Computed values

GGA-PBEsol predicts that orthorhombic NiAgCuIn (#47) (at the lattice parameters of PtAgCuIn) has a calculated band gap of 0.00 eV.

GGA-PBE gives tetragonal Hf3BC2 (#139) (at 12 GPa) a lattice constant a of 3.273 Å, a lattice constant c of 13.85 Å, a density of 12.76 g/cm³, a mean distance to the nearest neighbour of 2.272 Å, a shortest distance from B to its first shell of neighbours of 2.314 Å and a longest distance from B to its first shell of neighbours of 2.348 Å.

GGA-PBE predicts that orthorhombic Ta2Nb3C2N3 (#38) (+2% (001) biaxial strain, out-of-plane dimension fixed) has a calculated band gap of 0.00 eV.

PBE+U gives tetragonal Li3V8ZnO16 (#115) a formation energy of -2.45 eV per atom.

PBE+D3(BJ) gives NbS2 (P-3m1) (on the lattice of PtS2) a density of states within about 0.2 eV of the Fermi level of 0.899 states/eV per atom, a mean Fermi velocity of 3.191 10⁵ m/s, a shear modulus (Hill average) of 40.99 GPa, a Young's modulus (Hill average) of 107.5 GPa, an elastic constant C11 of 131.0 GPa and an elastic constant C12 of 46.60 GPa.

vdW-DF2 gives orthorhombic MnTe (#36) (+1.5% [010] uniaxial strain) (remark: doubtful: the k-points may have missed a band edge, or a crossing of bands) a mean electron effective mass of 2.00 electron masses.

SevenNet-l3i5 (machine-learned potential) predicts that monoclinic FeNiP2Br2 (#6) (at 6 GPa) has a volume of 14.9 Å³ per atom.

SCAN predicts that tetragonal CdPbSe2 (#99) (at 4 GPa) has a density of states within about 0.2 eV of the Fermi level of 0.150 states/eV per atom and a mean Fermi velocity of 4.267 10⁵ m/s.

r²SCAN gives monoclinic Sr2MnAs2O9 (#15) a calculated gap between filled and empty bands at the mesh's k-points, which can be wider than the band gap (0 if under 0.1 eV) of 0.61 eV.

PET-OMat-S (machine-learned potential) predicts that a free-standing 2D crystal of NbWTe4 (uniaxial Δa/a0 = +3% at fixed transverse dimensions, with a the shortest lattice vector) has an energy relative to the unstrained cell of 5.749 meV/atom and a uniaxial stress, positive in tension of 1.594 N/m.

r²SCAN predicts that trigonal AuCu5Sn6 (#164) (at 8 GPa) has a density of states within about 0.4 eV of the Fermi level of 0.280 states/eV per atom.

GGA-PBE gives cubic Ni4N (#221) a volume of 10.4 Å³ per atom.

GGA-PBEsol predicts that tetragonal FeCoNiAl (#99) has a lattice constant a of 2.866 Å, a lattice constant c of 5.514 Å, a density of 7.348 g/cm³, a mean distance to the nearest neighbour of 2.431 Å, a shortest distance from Ni to its first shell of neighbours of 2.457 Å and a longest distance from Ni to its first shell of neighbours of 2.866 Å.

PET-OMat-S (machine-learned potential) predicts that monoclinic ZrVC2 (#12) has a volume of 11.0 Å³ per atom.

r²SCAN predicts that hexagonal YNi4B (#191) has a volume of 12.2 Å³ per atom.

DFT-LDA gives hexagonal TaMo2C3 (#187) a density of states within about 0.4 eV of the Fermi level of 0.400 states/eV per atom.